Calculated properties

grain boundary diffusion of Ag along the Σ5 (210)[001] symmetric tilt grain boundary in fcc Ir by r2SCAN meta-GGA (remark: this method missed its lab check) => energy of substitutional Ag relative to the lowest-energy Ag configuration there 0.00 eV, energy of the Ag–vacancy pair on the Ir lattice sites above the Ag ground-state configuration there 1.12 eV, relative energy of the Ag interstitial or interstitialcy, referenced to the most stable Ag state there 1.84 eV